Computed values

At the r²SCAN level, Ir on the Hf site (Ir$_{\mathrm{Hf}}$) in monoclinic hafnium oxide in P2$_1$/c (M$_{tot}$ = 0 μ_B at q = +1, M$_{tot}$ = 1 μ_B at q = 0) (remark: the spin is unsure; a lower electronic state was found; the host also self-traps holes; such energies were too low in their lab check) shows an optical ionization energy (vertical) for hole detrapping from charge +1 of 2.38 eV.